1. acetic acid adsorbed on Si(100)-(2×1), with one Cl on each dimer atom, coverage 0.85 per nm², intact: HSE06-D3//r2SCAN+rVV10 (remark: not checked against measurements) adsorption energy (negative if bound) -0.22 eV
2. gas-phase reaction Zr(NEt2)4 + H2S → Zr(NEt2)3(SH) + HNEt2: transition-state theory on r2SCAN-D4//PBE0-D3(BJ) (remark: not checked against measurements; the barrier from the reactants' complex may be much higher) log10 of the rate per molecule in s⁻¹ under 100 Pa of the co-reactant (200 °C) 2.1, log10 of the rate per molecule in s⁻¹ under 100 Pa of the co-reactant (300 °C) 1.9, log10 of the rate per molecule in s⁻¹ under 100 Pa of the co-reactant (400 °C) 1.9
3. clean Ru(0001) surface, reaction HfCl4 → HfCl3* + Cl* at a full inhibitor layer of butylphosphonic acid (bound by BuPO3H2 → PC4H10O3* + ½ H2; 5.7 per nm²), less one molecule per cell,, surface cell area 1.57 nm²: r2SCAN+rVV10 (remark: the inhibitors move aside, over an unknown barrier; the reference layer relaxed to a lower form) reacting Hf-Cl distance at the transition state 2.76 Å, reacting Cl-Ru distance at the transition state 3.36 Å
4. InGaZnO4 (space group P2/m), vacancy of Ga, with its cations ordered, net spin 1 μB at charge -2 and 0 μB at charge -3: hybrid DFT (HSE06) (remark: one charge is never the lowest (negative U); the same atoms are lower as another defect; the carrier changes its orbital on the way; from an extrapolated curve; such barriers missed their lab check, and real ones can be far lower) classical capture barrier from the configuration-coordinate curves (hole capture at charge -3) 0.18 eV
5. 3C-SiC, As replacing C: hybrid DFT (HSE06) (remark: a further charge may be stable; this method missed its lab check) highest stable charge 1 e, lowest stable charge 0.00 e
6. a-In–Ga–Zn–O with cation ratio In:Ga:Zn = 4:1:1, O atom (bonded to 2 In and 1 Zn; to 3 In and 1 Zn without the defect; 1.61 Å from the defect) at an O vacancy holding two H (charge +2; as one H on metal and a hydroxyl; the missing O was bonded to 2 In, 1 Ga and 1 Zn; nearest metals In at 1.6 Å, Ga at 2.4 Å, In at 2.5 Å, Zn at 2.8 Å and In at 3.7 Å): HSE06 on r2SCAN geometries (remark: such values missed their lab check; a learned potential made the glass) quadrupole coupling C_Q of ¹⁷O -2.34 MHz
7. the gas-phase reaction ZnMeF → ZnMe + F: PBE0-D3(BJ) Zn-F distance to the leaving ligand in the reactant 1.741 Å, total Wiberg-Mayer bond order to the leaving ligand 0.31, relaxed force constant of the bond that breaks 387 N/m, Bader charge on the leaving ligand in the reactant -0.73 e, electronic dissociation energy to unrelaxed fragments 534 kJ/mol
8. an extra Mo atom in organosilicate glass (SiCOH) with CH2 as a quarter of its bridges, charge +2, mean over cells' lowest sites: DFT (r2SCAN) (remark: the glass is a bond-switching model) Bader charge of Mo 1.47 e, net spin moment 4 μB
9. bixbyite In2O3 (space group Ia-3), C on O's site next to C on O's site, in its lowest form at each charge: hybrid DFT (HSE06) (remark: not checked against measurements) change in formation energy at a hydrostatic volume change of -1.5% (charge +4, Fermi level at the valence band top) 356 meV, change in formation energy at a hydrostatic volume change of +1.5% (charge +4, Fermi level at the valence band top) -359 meV, change in formation energy at -2% biaxial strain in the (001) plane in the most favourable orientation (charge +4, Fermi level at the valence band top) 576 meV, change in formation energy at +2% biaxial strain in the (001) plane in the most favourable orientation (charge +4, Fermi level at the valence band top) -437 meV, change in formation energy at -1% strain under uniaxial stress along [110] in the most favourable orientation (charge +4, Fermi level at the valence band top) 83 meV, change in formation energy at +1% strain under uniaxial stress along [110] in the most favourable orientation (charge +4, Fermi level at the valence band top) -101 meV
10. bare Cu(111) surface, ordered monolayer of the amine C8H19N (R-NH2 → RNH2*, R = octyl), packing density 4.55 molecules/nm², 1 per supercell: r2SCAN+rVV10 on rev-vdW-DF2 geometries (remark: not checked against measurements) reaction energy per molecule (from the uncoated surface and the gas, negative if favourable) -1.30 eV, work function of the uncoated surface 4.96 eV
11. a-In-Zn-O (cation ratio In:Zn = 1:5), O atom (bonded to 1 In and 3 Zn; 2.47 Å from the defect) at interstitial H (charge +1; as a hydroxyl; nearest metals Zn at 2.4 Å, Zn at 2.4 Å, Zn at 2.6 Å, Zn at 2.7 Å and Zn at 2.7 Å): LAK on r2SCAN geometries (remark: such values missed their lab check; a learned potential made the glass) quadrupole coupling C_Q of ¹⁷O 2.89 MHz
12. pseudomorphic Nb/Au(111): r2SCAN+rVV10 (remark: this method missed its lab check on wetting) energy per atom to add monolayer 1 from the unstrained bulk metal (negative if it wets) 0.79 eV, energy per atom to add monolayer 2 from the unstrained bulk metal -0.08 eV, energy per atom to add monolayer 3 from the unstrained bulk metal 0.12 eV, change in surface energy from the first monolayer, against the bulk metal 1.73 J/m², binding energy per atom of the first monolayer against free atoms (positive if bound) 5.97 eV, energy per atom to bury the first monolayer under the substrate's top layer -0.87 eV
13. the gas-phase protolysis Nb(CH3)3Cl2 + HCl → Nb(CH3)2Cl3 + CH4: r2SCAN-D4//ωB97X-D3(BJ) (remark: the same calculation in ωB97M-V missed its lab check on activation energies) activation enthalpy at 298 K (from separated reactants, singlet path) 18.5 kJ/mol
14. Sb (space group Pm-3m), r2SCAN structure: PBEsol + Boltzmann transport with a constant mean free path (remark: the same calculation in r2SCAN missed its lab check; without dispersion, so weakly bound layers or chains may lie too far apart; the lattice has imaginary phonons at 295 K in one or more functionals) apparent carrier density from the size of the mean Hall coefficient at 295 K 63.4 ×10²² cm⁻³, Hall mobility at 295 K per nm of mean free path 0.143 cm²/(V s)
15. ZrCl4/β-Si3N4(0001) adsorption system with site densities of 6.0 per nm² for OH and 6.0 per nm² for NH, undissociated, 0.67 molecules/nm²: r2SCAN+rVV10 (remark: the surface is metastable, as it has a lower form; a bond of the surface opens) deformation energy of the surface 1.96 eV, deformation energy of the adsorbate 1.70 eV, interaction energy of the deformed adsorbate and surface -5.07 eV, nonlocal dispersion term of the adsorption energy -0.42 eV, zero-point energy change on adsorption 0.02 eV, highest harmonic wavenumber of the adsorbate 424 cm-1
16. H/Si0.5Ge0.5(100)-(2×1) with 1 H on every dimer atom, reaction Si-H* + WF6 → Si-WF5* + HF (ligand exchange on a hydrogen-ended surface), 1.22 nm² supercell: HSE06-D3(BJ)//r2SCAN+rVV10 with a ωB97M-V cluster correction (remark: not checked against measurements; a higher saddle may lie on the way; one random arrangement of the alloy) activation barrier (from the adsorbed state) 2.00 eV, transition-state energy (relative to the separated reactants) 1.61 eV, reverse barrier (from the adsorbed products) 0.97 eV, overall barrier (largest rise from any state to a later one, desorption included) 2.00 eV
17. R3m InGaZnO4 with 25% of the In atoms replaced by Sn (3.1×10²¹ cm⁻³), Ga and Zn ordered into separate layers, periodic impurities in the neutral charge state, lattice vectors from r2SCAN before doping, SOC off: HSE06 on r2SCAN geometries (remark: not checked against measurements) Fermi level above the conduction band edge (undoped host with as many electrons in jellium) 2.116 eV
18. amorphous HfO2 with 6.7 OH per nm², reaction O-H* + MoO2Cl2 → O-MoO2Cl* + HCl at a full inhibitor layer of butylphosphonic acid (bound by BuPO3H2 + OH* → PC4H10O3* + H2O; 3.3 per nm²), less one molecule per cell,, 1.19 nm² cell: r2SCAN+rVV10 (remark: one patch of a glass that a learned potential made) Bader charge of the reacting O atom at the transition state -1.24 e, Bader charge of the reacting H atom at the transition state 0.43 e, Bader charge of the reacting Mo atom at the transition state 2.62 e, Bader charge of the reacting Cl atom at the transition state -0.49 e
19. sinoite (Si2ON2), Ru interstitial: hybrid DFT (HSE06) (remark: a lower state may be missing; less sure for a partly filled d or f shell; a charge may not be stable; the carriers may be the host's own; the host's gap may be too narrow; this method missed its lab check) transition level above valence band (-2/-3) 6.50 eV, transition level below conduction band (-2/-3) 0.09 eV
20. a-In-Ga-O (cation ratio In:Ga = 3:1), O atom (neighbours Ga at 1.91 Å (which has 4 O), In at 2.18 Å (5 O), In at 2.29 Å (6 O), In at 2.36 Å (6 O); 3.76 Å from the defect) at an O vacancy (charge +2; the missing O was bonded to 2 In and 2 Ga; nearest metals In at 2.2 Å, Ga at 2.4 Å, In at 2.5 Å, Ga at 2.6 Å and Ga at 3.4 Å): LAK with a full core hole on r2SCAN geometries (remark: such values missed their lab check; a learned potential made the glass; includes a lasting rearrangement of the glass) shift of the onset of the O K-edge absorption (relative to the same atom without the defect) 0.08 eV, shift of the centroid of the O K-edge absorption (relative to the same atom without the defect) -0.25 eV
21. gaseous Sb(CF3)2, name: bis(trifluoromethyl)antimony: ωB97M-V//ωB97X-D3(BJ) (remark: not checked against measurements) vertical ionization energy 9.40 eV, adiabatic ionization energy (the cation is rearranged) 8.59 eV, vertical electron affinity 2.31 eV, adiabatic electron affinity 2.49 eV, anion vertical detachment energy 2.61 eV
22. gaseous Sn(OH)(OiPr), name: hydroxo(isopropoxo)tin: B2GP-PLYP-D3(BJ)//ωB97X-D3(BJ) (remark: not checked against measurements) vertical ionization energy 9.49 eV, adiabatic ionization energy 8.88 eV, vertical electron affinity 0.33 eV, adiabatic electron affinity 0.57 eV, anion vertical detachment energy 0.93 eV
23. RbTe2O6 (space group Fd-3m), DFT-r2SCAN optimised crystal structure: PBEsol + Boltzmann transport with a constant mean free path (remark: the same calculation in r2SCAN missed its lab check; the mean Hall coefficient's sign depends on the scattering that is assumed) ordinary weak-field Hall coefficient at 295 K (negative if electron-like) 40.9 ×10⁻¹⁰ m³/C
24. Si-N cleavage reaction in the SiN_x wet etch by aqueous HF (model cluster Si(NH2)2(OH)-N(SiH3)2), 3 additional explicit water molecules, 1 M etchant, associative mechanism: ωB97M-V/SMD//B3LYP-D4 (remark: this method missed its lab check) electronic energy of the third intermediate relative to the separated reactants (adduct) -148.9 kJ/mol, electronic energy of the fourth transition state relative to the separated reactants (H transfer) -74.3 kJ/mol, electronic energy of the fourth intermediate relative to the separated reactants (adduct) -78.6 kJ/mol, electronic energy of the fifth transition state relative to the separated reactants (H transfer) -68.0 kJ/mol, electronic energy of the fifth intermediate relative to the separated reactants (adduct) -88.7 kJ/mol, electronic energy of the sixth transition state relative to the separated reactants (Si-N breaks) -82.8 kJ/mol
25. gaseous ZrCp2(NMe2)2: PBE0-D3(BJ) shortest Zr-C distance (centre to ligand) 2.536 Å, longest Zr-C distance (centre to ligand) 2.587 Å, Zr-N distance (centre to ligand) 2.088 Å, intrinsic atomic orbital charge on the central Zr 1.32 e, Bader charge on the central Zr 2.24 e
26. CoSi2, (375) surface, structure: fluorite (C1), reconstruction: none, vicinal to: (111), terrace termination: full Si-Co-Si layer, edge termination: lowest in PBEsol energy at mid-range μ, least coordinated atom: Si (CN 5), Si surplus over bulk and terraces: 1 per period: DFT-PBEsol (remark: not checked against measurements) work function 4.97 eV
27. [NbO(H3SiO4)(OH)3(H2O)]- in aqueous media, octahedral, singlet, ligand bound by 1 O, protonated at O ×3; ligand, in any protonation state: silicate: B3LYP-D4/C-PCM with 12 explicit outer waters mean bond length from Nb to the ligand's O 2.064 Å, mean bond length from Nb to oxo 1.755 Å, mean bond length from Nb to hydroxide 2.000 Å, mean bond length from Nb to water 2.575 Å, number of hydrogen bonds donated to the outer waters 5, number of hydrogen bonds accepted from the outer waters 7
28. α-Al2O3 (space group R-3c), C on O's site next to a vacancy of O, in the lowest form on its migration path: hybrid DFT (HSE06) (remark: a rival form or path lies close; not checked against measurements) relaxation volume (charge 0) 8.1 Å³
29. amorphous In-Zn oxide (In:Zn = 1:3), O atom (bonded to 1 In and 3 Zn; 2.15 Å from the defect) at an O vacancy (charge +2; the missing O was bonded to 1 In and 3 Zn; nearest metals In at 2.1 Å, Zn at 2.3 Å, Zn at 2.7 Å, Zn at 3.1 Å and Zn at 3.2 Å): DFT (r2SCAN) (remark: such values missed their lab check; a learned potential made the glass) quadrupole coupling C_Q of ¹⁷O 3.38 MHz, field-gradient asymmetry η 0.61
30. gaseous ScCl2(NHMe)⁻, doublet, anion of: dichloro(methylamido)scandium: ωB97X-D3(BJ) zero-point energy 1.478 eV
31. splitting of adsorbed MoCl into molybdenum and chlorine adatoms on the (110) face of molybdenum already covered with 6.2 iodine atoms per square nanometer, supercell area of 1.12 nm²: r2SCAN+rVV10//rev-vdW-DF2 (remark: this method puts whole depositions too far uphill) reaction energy (each species adsorbed separately) -0.24 eV
32. In (space group I4/mmm), slip by [100] on (011): LDA on r2SCAN geometries (remark: not checked against measurements) unstable stacking fault energy (relaxed only along the normal) 77.4 mJ/m²